First-principles data

* monoclinic IGZO (No. 10), gallium-site gold, ordered cation distribution, stable (not metastable) configuration for each charge state: HSE06 (remark: not checked against measurements) formation energy relative to the unstrained crystal at -1.5% hydrostatic volume strain, defect charge 0 136 meV, formation energy relative to the unstrained crystal at +1.5% hydrostatic volume strain, defect charge 0 -138 meV, ΔE_form (-2% biaxial strain, (001) plane, q = 0) 314 meV, ΔE_form (+2% biaxial strain, (001) plane, q = 0) -269 meV, strain-induced shift in formation energy for charge state q = 0, uniaxial stress along [100], ε = -1% -4 meV, strain-induced shift in formation energy for charge state q = 0, uniaxial stress along [100], ε = +1% 3 meV